r2SCAN gives Sc₆Co₅Pt (Cmmm, No. 65) an elastic modulus c44 of 64.0 GPa, an elastic modulus c55 of 64.1 GPa and an elastic modulus c66 of 68.4 GPa.
r2SCAN predicts that Gd4Zn5Ge6 (Cmc21) has an unscreened plasma frequency of 1.06 eV, a √⟨v_F²⟩ of 3.40 ×10⁵ m/s, an interconnect figure of merit ρλ of 162 ×10⁻¹⁶ Ω m², a ħω_p,min of 0.76 eV, a plasma frequency along the direction where it is highest of 1.31 eV and a ρ_0λ along the best axis of 112 ×10⁻¹⁶ Ω m².
r2SCAN predicts that Hf₃Ni₂CuZn₃ (P-62m, No. 189) has a real part of the dielectric constant at a wavelength of 633 nm of 7.2 and an optical dielectric constant (imaginary part, 633 nm) of 29.
r2SCAN+rVV10 gives UOICl (R3m, No. 160) a formation energy per atom of -2.39 eV/atom.
r2SCAN predicts that HfTaN (C2/m, No. 12) has a real part of the dielectric constant at a wavelength of 633 nm of 0.64 and an optical dielectric constant (imaginary part, 633 nm) of 19.
r2SCAN gives V₄C₃As (P6₃/mmc, No. 194) a density of states at the Fermi level of 0.58 per eV per atom.
r2SCAN+rVV10 gives Ba₄PdPtCl₂ (P2/m, No. 10) a reflectance at 450 nm of 23 %, a reflectance at 550 nm of 23 %, a reflectance at 633 nm of 22 % and a reflectance at 650 nm of 22 %.
r2SCAN gives V₂IrC (R-3m, No. 166) an imaginary dielectric function ε_2 (interband only) at 3 eV of 17 and an imaginary dielectric function ε_2 (interband only) at 5 eV of 13.
r2SCAN gives dinickel boride (Ni₂B) (I4/mcm, No. 140) a wavelength of the reflectance dip of 580 nm and a reflectivity at the dip of 53 %.
r2SCAN+rVV10 gives UIBrF (R3m) a U magnetic moment of 2.50 Bohr magnetons.
r2SCAN predicts that TaNi₄Zn₅ (P4/mmm, No. 123) has a ρ × λ (worst axis) of 19.0 ×10⁻¹⁶ Ω m².
r2SCAN gives BaAu₆Si₂ (P4/mmm, No. 123) a real part of the dielectric constant at a wavelength of 633 nm of 0.17 and an optical dielectric constant (imaginary part, 633 nm) of 13.
r2SCAN+U+rVV10 predicts that NaAgMnCl₆ (C2, No. 5) has a m_e* along b of 7.2 m0.
r2SCAN+U gives Eu₄NiRe₂O₁₂ (R3m, No. 160) a mass density of 8.65 g/cm^3.
r2SCAN predicts that CoTi5Se10 (P-1) has a formation energy per atom of -1.22 eV/atom.
r2SCAN gives Os-189 Moessbauer spectrometry of HgOs₂F₁₁ (C2/m, No. 12) a site-averaged isomer shift δ_IS referenced to a ¹⁸⁹Ir source of 0.36 mm/s.
r2SCAN gives Pd₈BiP₂ (C2/m, No. 12) a mean atomic volume of 15.8 Å^3/atom.
r2SCAN+rVV10 predicts that Sr₂ZnSbAs (Cmc2₁, No. 36) has a m_e* along b of 0.15 m0, an electron effective mass along [001] of 0.17 m0 and a m_e* along a of 0.18 m0.
r2SCAN+rVV10 gives RbTlAu2I4 (I222) a m*_h,∥c of 1.3 m0, a hole mass along the a-axis of 1.7 m0 and a m_h* (∥ b) of 1.7 m0.
r2SCAN+rVV10 predicts that RbMnSe₂ (I-4m2, No. 119) has a mean Bader charge on rubidium atoms of 0.79 e, a mean Bader charge on manganese atoms of 1.13 e and a mean Bader charge on selenium atoms of -0.96 e.
r2SCAN gives La₂Pd₃Ge₂ (C2/m, No. 12) a lightness (L*) of 75, a colour parameter a* of 4, a colour coordinate b* of -1 and a C* (CIELAB color) of 4.
r2SCAN predicts that MnNi₄Pt₇ (P-1, No. 2) has a calculated bandgap energy of 0.00 eV.
r2SCAN predicts that ZrTi₃As₄ (P3m1, No. 156) has a real part of the dielectric constant at a wavelength of 633 nm of 1.9 and an optical dielectric constant (imaginary part, 633 nm) of 16.
r2SCAN predicts that Ni₂PtAu (P4/mmm, No. 123) has a real part of the dielectric constant at a wavelength of 633 nm of -14 and an optical dielectric constant (imaginary part, 633 nm) of 17.